Task: estimate the DFT (r2SCAN) result for monoclinic Sr$_2$Sb$_2$O$_2$Se$_3$ (C2/c, No. 15).
Answer: formation energy -1.68 eV per atom

Task: estimate the DFT (r2SCAN) result for cubic ZnCo$_2$V (Fm-3m, No. 225).
Answer: formation energy -0.15 eV per atom

Q: What does DFT (r2SCAN) give for tetragonal Cu$_2$CeSi$_2$ (I4/mmm, No. 139)?
A: The formation energy is -0.61 eV per atom.

Task: estimate the DFT (PBE) result for rhombohedral RuCoF$_6$ (R-3, No. 148).
Answer: formation energy -1.75 eV per atom

Task: estimate the HSEsol result for KAgBr3 (Pnma).
Answer: formation energy -0.93 eV per atom

Q: What does HSEsol give for orthorhombic PdCa$_2$N$_2$ (Immm, No. 71)?
A: The formation energy is -0.56 eV per atom.

Task: estimate the r²SCAN+rVV10 result for cubic SnRb$_2$Cl$_6$ (Fm-3m, No. 225).
Answer: formation energy -1.83 eV per atom
In the lab, it shows a formation enthalpy of -1529 kJ/mol (single crystal, 298 K).

Q: What does DFT (r2SCAN) give for K3BiV2O8 (P-3m1)?
A: The formation energy is -2.30 eV per atom.

Task: estimate the DFT (r2SCAN) result for orthorhombic Li$_5$BO$_4$ (Pmmn, No. 59).
Answer: formation energy -2.24 eV per atom

Q: What does DFT (r2SCAN) give for orthorhombic Al$_2$PtMg (Cmcm, No. 63)?
A: The formation energy is -0.77 eV per atom.

Task: estimate the DFT (r2SCAN) result for TlLu2F7 (Cmmm).
Answer: formation energy -3.90 eV per atom

Task: estimate the DFT (r2SCAN) result for InN.
Answer: formation energy -0.10 eV per atom
In experiments on it, the formation enthalpy is -4.8 kcal/mol (298 K).

Task: estimate the DFT (r2SCAN) result for monoclinic Cu$_3$CsO$_2$ (C2/c, No. 15).
Answer: formation energy -0.79 eV per atom

Q: What does DFT (PBE) give for cubic MgLi$_2$Ge (F-43m, No. 216)?
A: The formation energy is -0.34 eV per atom.

Q: What does r²SCAN+U give for SrLa2Fe2O7 (I4mm)?
A: The formation energy is -2.86 eV per atom.

Q: What does DFT (r2SCAN) give for CaU2N4 (R-3m)?
A: The formation energy is -1.57 eV per atom.